## La3HfSb5 (P63/mcm), (10-10) surface
DFT (r2SCAN) results
γ_surf: 0.57 J/m2

## In2Sb2Se5 (P-3m1), (0001) surface
r2SCAN+rVV10 results
γ_surf: 0.16 J/m2

## (120) orthorhombic silver cadmium indium sulfide AgCd₂InS₄ surface (Pmn2₁)
DFT (r2SCAN) results
γ_surf: 0.39 J/m2

## (100) orthorhombic barium zinc oxide BaZn₂O₃ surface (Pna2₁)
DFT (r2SCAN) results
remark: perhaps lowered by a distortion
γ_surf: 0.74 J/m2

## (2-1-13) rhombohedral Mn-Fe compound MnFe₈ surface (R-3)
DFT (r2SCAN) results
γ_surf: 2.33 J/m2

## (01-15) rhombohedral Ir-Au compound Ir₃Au₂ surface (R-3m)
DFT (r2SCAN) results
γ_surf: 1.54 J/m2

## (101) tetragonal La₂CoO₄ surface (I4/mmm)
DFT (r2SCAN) results
γ_surf: 0.89 J/m2

## (114) orthorhombic Ti-V-W compound TiVW₂ surface (Immm)
DFT (r2SCAN) results
γ_surf: 3.03 J/m2